DFT results

DFT (r2SCAN) predicts that BaSn(BO3)2 (R-3) has a ⟨q_Bader⟩(Ba) of 1.69 e, a ⟨q_Bader⟩(Sn) of 2.69 e, a ⟨q_Bader⟩(B) of 2.42 e and a ⟨q_Bader⟩(O) of -1.53 e. DFT (r2SCAN) predicts that Zr₅In₂Ge₂ (Cmce) has a ⟨q_Bader⟩(Zr) of 1.21 e, a ⟨q_Bader⟩(In) of -1.31 e and a ⟨q_Bader⟩(Ge) of -1.71 e. DFT (r2SCAN) gives LaScSi4 (Pbam) a ⟨q_Bader⟩(La) of 1.47 e, a ⟨q_Bader⟩(Sc) of 1.45 e and a ⟨q_Bader⟩(Si) of -0.73 e. DFT (r2SCAN) predicts that Nb₃Mo₃B₄ (Amm2) has a ⟨q_Bader⟩(Nb) of 1.23 e, a ⟨q_Bader⟩(Mo) of 0.32 e and a ⟨q_Bader⟩(B) of -1.16 e. DFT (r2SCAN) predicts that DyMnGe (Pnma) has a ⟨q_Bader⟩(Dy) of 1.44 e, a ⟨q_Bader⟩(Mn) of 0.21 e and a ⟨q_Bader⟩(Ge) of -1.65 e. DFT (r2SCAN) predicts that Mg3Au4 (R-3) has a ⟨q_Bader⟩(Mg) of 1.63 e and a ⟨q_Bader⟩(Au) of -1.22 e. DFT (r2SCAN) gives MgPt₉Sn₂ (P4/mmm) a ⟨q_Bader⟩(Mg) of 1.66 e, a ⟨q_Bader⟩(Pt) of -0.46 e and a ⟨q_Bader⟩(Sn) of 1.24 e. DFT (r2SCAN) gives CaFe₂In₃ (Cmcm) a ⟨q_Bader⟩(Ca) of 1.38 e, a ⟨q_Bader⟩(Fe) of -0.16 e and a ⟨q_Bader⟩(In) of -0.35 e. DFT (r2SCAN) predicts that Zr₄AuInN₂ (P-6m2) has a ⟨q_Bader⟩(Zr) of 1.61 e, a ⟨q_Bader⟩(Au) of -1.50 e, a ⟨q_Bader⟩(In) of -0.97 e and a ⟨q_Bader⟩(N) of -1.98 e. DFT (r2SCAN) predicts that Ca3Ag2Ge2 (Pbcm) has a ⟨q_Bader⟩(Ca) of 1.36 e, a ⟨q_Bader⟩(Ag) of -0.62 e and a ⟨q_Bader⟩(Ge) of -1.42 e. DFT (r2SCAN) predicts that La₅Pb₃Sb (P6₃/mcm) has a ⟨q_Bader⟩(La) of 1.35 e, a ⟨q_Bader⟩(Pb) of -1.77 e and a ⟨q_Bader⟩(Sb) of -1.43 e. r²SCAN+rVV10 predicts that AsTeSe₄ (C2/m) has a ⟨q_Bader⟩(As) of 0.63 e, a ⟨q_Bader⟩(Te) of 0.87 e and a ⟨q_Bader⟩(Se) of -0.38 e.